Calculations on a (11-20) slab of intermetallic IrPd5 (space group No. 187) (6.8 Å thick film) with PET-MAD-S 1.6 (machine-learned potential) yield a surface energy of 1.9 J/m².